First-principles data

crystal; symmetry; system; method; remark; result
4H-SrTiO3; -; relaxed to zero stress; HSE06 on r²SCAN+rVV10 geometries; "not checked against measurements; the 4H hexagonal cell's phonons weren't tested"; energy difference ΔE relative to the perovskite structure 389.4 meV per formula unit
amorphous HfO2 with 6.7 OH per nm²; -; "reaction [C5H7O2]* + HfCp(NMe2)3 → NMe2* + [C5H7O2]Hf(C5H5)(NMe2)2* (HfCp(NMe2)3 = (cyclopentadienyl)tris(dimethylamido)hafnium) at a full inhibitor layer of acetylacetone (enol) (bound by Hacac + OH* → C5H7O2* + H2O; 3.3 per nm²), 1.19 nm² cell, gas at 10 Pa"; transition-state theory on r²SCAN+rVV10; "not checked against measurements; a higher saddle may lie on the way; from a constrained structure, not a true saddle; one patch of a glass that a learned potential made; with estimated vibrations"; "kB T² d ln k/dT for the reaction from the adsorbed state at 250 °C 2.17 eV; log₁₀ of the Arrhenius prefactor for the surface reaction starting from the adsorbed state, in s⁻¹, at 250 °C 8.1; log10 of the surface reaction rate constant relative to the adsorbed state, k in s⁻¹, T = 250 °C -12.8; log10 of the back-reaction rate constant in s⁻¹ at 250 °C 3.0; log10 of the forward rate per site in s⁻¹ at 250 °C, ignoring the reverse reaction -21.8"
polar Pca2₁ HfO2 containing In on 6.25% of cation sites together with compensating O-site vacancies on 1.56% of O sites; -; ε_biax = 0%, (111) film, one Hf30In2O63 SQS, monodomain, axes: 1 long, 3 along P (P = 0 in fluorite); r²SCAN+rVV10; not checked against measurements; "elastic constant C11 390 GPa; elastic constant C22 404 GPa; elastic constant C33 404 GPa; elastic constant C23 135 GPa; elastic constant C13 120 GPa; elastic constant C12 154 GPa"
gas-phase ion-pair formation e⁻ + BCl2(NMe3) → BCl(NMe3)⁺ + Cl⁻ + e⁻; -; -; PBE0-D3(BJ)//ωB97X-D3(BJ); not checked against measurements; 0 K thermochemical limit for the reaction 6.87 eV
a vacancy of S beside a vacancy of S across the layer in free-standing monolayer SnS (puckered); -; -; r²SCAN+rVV10; such values missed their lab check; "charge-state transition level (+/0) referenced to the VBM 0.56 eV; charge-state transition level (+/0) under the CBM 1.31 eV; vacuum-aligned ε(+1/0) -4.40 eV; charge-state transition level (0/−) referenced to the VBM 1.44 eV; charge-state transition level (0/−) under the CBM 0.43 eV; vacuum-aligned ε(0/-1) -3.51 eV"
hexagonal Ru (ruthenium); #194; atomic N adsorbate on the (0001)-oriented surface, unreconstructed, with the B step (close-packed, with a triangular microfacet), on the vicinal (01-19) surface with terraces 10.5 Å wide on average, between A and B steps in turn, one N per 8.1 Å of step, with N at the step, bonded to 1 Ru of the terrace, 1 Ru of the step's edge and 2 Ru of the step's foot; PBEsol; "not checked against measurements; on a coarse k-mesh; may be a saddle"; relative energy (lowest-energy step site set to zero) 0.39 eV
low-density a-InGaZnO4 (ρ = 5.24 g/cm³); -; "O atom (bonded to 1 In and 2 Ga; 3.42 Å from the defect) at interstitial H (charge -1; as a hydroxyl; nearest metals Zn at 2.6 Å, In at 2.7 Å, In at 2.7 Å, Ga at 3.0 Å and Ga at 3.3 Å)"; LAK on r²SCAN geometries; "such values missed their lab check; a learned potential made the glass; metals trap two of the electrons, and in HSE06 such forms are almost never as stable as charge +1; includes a lasting rearrangement of the glass"; ¹⁷O QCC (C_Q) 4.49 MHz
outward H diffusion at the Si-terminated (112) surface of tetragonal MoSi2; -; most weakly bound atom of a 9.7 atoms/nm² H adlayer (8 per cell), the rest remaining adsorbed, from its most stable site at a depth of 2.15–4.3 Å to its most stable subsurface site within 2.15 Å of the surface; r²SCAN+rVV10 on rescaled rev-vdW-DF2 geometries; "not checked against measurements; a lower minimum on the inner side makes the barrier from there higher"; Ea (overall, without ZPE) 0.23 eV
gaseous B(SH)3; -; name: tris(sulfanyl)borane; ωB97M-V//ωB97X-D3(BJ); -; "S 3p AO contribution to the ionized MO (vertical ionization) 99 %; root-mean-square (RMS) radius of the orbital from which the electron is removed in vertical ionization 2.0 Å"
cubic ZnO (100) slab model (rock salt, Fm-3m, 4 cation layers, no substrate); -; pristine surface; r²SCAN+rVV10; not checked against measurements; "surface stress along the 3.01 Å cell edge (tensile positive) 4.18 N/m; surface stress in the in-plane direction orthogonal to the 3.01 Å edge of the surface cell (positive values tensile) 4.17 N/m; absolute in-plane shear surface stress parallel to the 3.01 Å cell edge 0.00 N/m"
tricarbonyl(2,3-dimethylbutadiene)ruthenium adsorbed on bare W(110); -; intact molecule, surface coverage 0.88 nm^-2; rev-vdW-DF2; at best metastable, as a reacted form is lower in r2SCAN+rVV10; shortest adsorbate–surface Ru–W distance 2.74 Å
gaseous Fe(CO)3(NCMe)⁺; -; quartet, cation of: (acetonitrile)tricarbonyliron; r²SCAN-D4//ωB97X-D3(BJ); a ground state's spin is unsure; electronic energy of the S = 1/2 state relative to the S = 3/2 state -0.28 eV
one Ru atom on free-standing pristine monolayer 1T-SnS2; -; -; r²SCAN+rVV10; "this method missed its lab check; may not be converged"; "binding strength at the deepest site, measured from the isolated atom (positive if bound) 4.72 eV; saddle-point energy for passing through, measured from the free-atom limit -2.90 eV; most favourable site energy per Ru atom relative to bulk Ru 1.95 eV; ΔETS for passing through the sheet (ref. bulk Ru) 3.77 eV"
orthorhombic Al1 Ca1 Pt1; #62; r2SCAN-relaxed structure, b < a < c; HSE06 + Boltzmann transport with a constant mean free path; "the same calculation in r2SCAN missed its lab check; the mean Hall coefficient's sign depends on the scattering that is assumed; so anisotropic that a polycrystal's value can lie far from the mean"; "ordinary Hall coefficient for B ∥ a and ωcτ ≪ 1 at 295 K (RH < 0 for electrons) 0.533 ×10⁻¹⁰ m³/C; weak-field ordinary Hall coefficient at 295 K with the magnetic field along the b axis -3.78 ×10⁻¹⁰ m³/C; ordinary Hall coefficient R0 in the low-field limit (T = 295 K, H ∥ c, negative for electrons) 1.83 ×10⁻¹⁰ m³/C; direction-averaged ordinary low-field Hall coefficient RH at 295 K (negative for electrons) -0.474 ×10⁻¹⁰ m³/C"
orthorhombic Si2ON2 (disilicon dinitride oxide); #36; interstitial Cr (Cr_i); DD-RSH-CAM; "a lower state may be missing; less sure for a partly filled d or f shell; a charge may not be stable; the carriers may be the host's own; the host's gap may be too wide; this method missed its lab check"; "charge-state transition level (3+/2+) referenced to the VBM 0.08 eV; charge-state transition level (3+/2+) under the CBM 8.03 eV"
hydroxylated (010) face of beta-Ga2O3 bearing 5.8 terminal and 5.8 bridging OH groups per square nanometer; -; "surface O atom (bonded to 4 Ga; 3.3 Å below the surface's top heavy atom; one of 4 alike)"; r²SCAN ΔSCF on r²SCAN+rVV10 geometries; its lab check passed, but had no case like this; "O 1s binding energy (referenced to the vacuum level, calibrated to one measured line) 535.92 eV; ΔEB(O 1s) relative to the substrate line 0.18 eV; O 1s initial-state shift vs. the substrate line 0.29 eV; relaxation contribution to the O 1s chemical shift with respect to the substrate peak -0.11 eV"
zb-AlN:Ca,Hf with Ca on 16.7% and Hf on 16.7% of cation sites; -; zero stress, one Al32Ca8Hf8N48 special quasirandom structure (SQS); r²SCAN+rVV10; not checked against measurements; energy difference from the wurtzite phase, E − E_wurtzite 74.1 meV per formula unit
initially bare Cu(111), after adsorbing 18.2 Cl per nm²; -; reaction Cl(g) → Cl(surface), 0.66 nm² cell; r²SCAN+rVV10; "this method missed its lab check; a rebuilt layer, which a real surface needn't reach; r2SCAN+rVV10's magnetism here may be an artefact"; mean energy change of the reaction on going from zero to this coverage -2.84 eV
α-quartz silica; #154; substitutional N on the O site (N_O), total spin moment of 2 μB in the +1 charge state and 1 μB in the 0 charge state; r2SCAN; such values missed their lab check; "effective phonon energy at charge +1, +1/0 configuration coordinate 39 meV; Franck–Condon shift dFC in charge state 0, from the geometry of charge state +1 1.41 eV; mean number of phonons emitted (Huang–Rhys factor) on relaxing in charge state 0 from the charge +1 geometry 27; effective phonon energy at charge 0, +1/0 configuration coordinate 44 meV; full width at half maximum of the emission band at 0 K for electron capture at charge +1 0.71 eV"
Ti(HBr)(NH)Br* dissociation into Ti(NH)Br* and HBr* on the N/Ti-terminated TiN(100) surface; -; -; RPBE//rev-vdW-DF2; "freeing the products takes more than this barrier; a reactant or product has no intact minimum"; energy barrier for the surface reaction from the adsorbed initial state 0.13 eV
2H-phase MoTe2 (P63/mmc) with 6.25% substitution of P for Te (dopant density 1.6×10²¹ cm⁻³); -; bulk layered material, ordered neutral dopants, lattice constants fixed at pristine r2SCAN+rVV10 values, SOC neglected; r²SCAN on r²SCAN+rVV10 geometries; "not checked against measurements; its carriers are neither clearly free nor bound"; "ΔEC on doping, lowest sublevel of the split edge 0.042 eV; spectral weight of the lowest level of the split conduction band edge 53 %; shift of the second-lowest split CBM level upon doping 0.145 eV; unfolded spectral weight of the second-lowest component of the split conduction band minimum 32 %"
F in place of one Si atom 3.0 Å below the Si-terminated NiSi2(111) surface; -; F relaxes off the site; RPBE on rescaled rev-vdW-DF2 geometries; the same calculation in rev-vdW-DF2 missed its lab check on pure metals; "formation energy of substitutional F on the Si site relative to HF(g) − 1/2 H2(g) and Si(s) 1.68 eV; segregation energy ΔE_seg referenced to a like site 4.6 Å beneath the surface (negative values favour this site) -0.32 eV"
lone niobium adatom on suspended monolayer 1H-WS2 with a tungsten monovacancy; -; -; r²SCAN+rVV10; "not checked against measurements; the atom falls into the opening, which then holds it; leaving the opening costs more"; through-sheet diffusion barrier from where the atom lands 0.00 eV
monoclinic Hf0.5Zr0.5O2, space group P21/c, doped with yttrium (6.25% of cation sites) and containing 1.56% compensating oxygen vacancies; -; coherent with the (001) plane of the polar phase at -1% biaxial strain, in its own most stable orientation, one SQS supercell (Hf15Zr15Y2O63); HSE06 on r²SCAN+rVV10 geometries; not checked against measurements; calculated band gap (counting any defect levels) 5.29 eV
β-silicon nitride; -; O–C defect pair (O_N–C_N), charge 0, on the N site with 3 Si at 1.73 to 1.74 Å and the N site with 3 Si at 1.73 Å, atom: O with 3 Si at 1.75 to 1.86 Å, part of the defect; HSE06 ΔSCF on r²SCAN geometries; such values missed their lab check; O 1s binding energy minus that of oxygen substituting for nitrogen in charge state +1 -0.85 eV
In-Ga-Zn oxide (amorphous, 5:1:3 metal atomic ratio); -; "Ga atom (bonded to 4 O; 3.18 Å from the defect) at an O vacancy holding one H (charge +1; as H on metal; the missing O was bonded to 1 Ga and 2 Zn; nearest metals Ga at 1.9 Å, Zn at 2.0 Å, Zn at 2.3 Å, In at 3.0 Å and Ga at 3.4 Å)"; r2SCAN; "not checked against measurements; a learned potential made the glass; without the cell's charged background, about 0.2 eV higher per unit of positive charge; with the core hole its sign may differ"; "initial-state contribution to the Ga 1s binding energy shift from the average over Ga atoms in the defect-free film 0.62 eV; initial-state ΔBE(Ga 1s) vs. the same atom without the defect 0.02 eV"
WF* dissociation to W* and F* on the Si-terminated (112) surface of tetragonal WSi2; -; -; RPBE//rev-vdW-DF2; -; energy barrier for the surface reaction from the adsorbed initial state 1.16 eV
gaseous In(MeCp); -; name: (methylcyclopentadienyl)indium; ωB97X-D3(BJ); -; "net Hirshfeld charge on the In atom 0.22 e; q_Hirshfeld(MeCp) -0.22 e"
transition state of the gas-phase addition Ta((CH3)3CN)(N(CH3)2)3 + H2 → TaH((CH3)3CNH)(N(CH3)2)3; -; singlet PES; ωB97X-D3(BJ); -; "absolute value of the imaginary frequency 1506 cm^-1; r_Ta–H (extra reactant–reactant bond) 1.94 Å; Mayer bond order of the additional Ta–H bond between the two reactants 0.33; Σq_Hirshfeld (atoms of reactant 1) 0.06 e"
cubic C (carbon); #227; nitrogen-vacancy (NV) center (V_C–N_C), charge -2, spin 1/2, about Cs symmetry, nucleus: C with 4 C at 1.48 to 1.55 Å, 1.48 Å from the atom with the most spin, mean of 2 alike; r²SCAN on HSE06 geometries; in a test radical the isotropic part was over 25% off the all-electron value; "isotropic ¹³C hyperfine coupling constant -16.0 MHz; dipolar ¹³C hyperfine coupling constant T (A∥ = a_iso + 2T) 0.95 MHz"
Si; Fd-3m; in compression along [111], other stresses relaxed; PBEsol; not checked against measurements; "first-peak true compressive stress of the perfect crystal 22.1 GPa; engineering compression strain ε_peak corresponding to the peak stress 18 %"
gas-phase dissociative electron attachment e⁻ + SnH3(OSiMe3) → SnH2(OSiMe3) + H⁻; -; -; r²SCAN-D4//ωB97X-D3(BJ); not checked against measurements; 0 K thermochemical limit for the reaction 2.33 eV